Simulation summary

With phonons at Γ and the response to a field (r2SCAN), we obtain for Na2ZnSiO4 in Pc a static relative permittivity supplied to AMSET of 5.8 and an effective PO phonon energy ħω_PO of 61 meV.

Calculations on Al8 As7 Sb1 in F-43m with phonons at Γ and the response to a field (r2SCAN) yield a static relative permittivity supplied to AMSET of 10.5 and an effective PO phonon energy ħω_PO of 48 meV.

With phonons at Γ and the response to a field (r2SCAN+rVV10), we obtain for S2 Sb2 Te1 in R3m a static relative permittivity supplied to AMSET of 217.5 and an effective PO phonon energy ħω_PO of 25 meV.

Calculations on CdI2-type GeI2 in P-3m1 with phonons at Γ and the response to a field (r2SCAN+rVV10) yield a static relative permittivity supplied to AMSET of 42.5 and an effective PO phonon energy ħω_PO of 20 meV.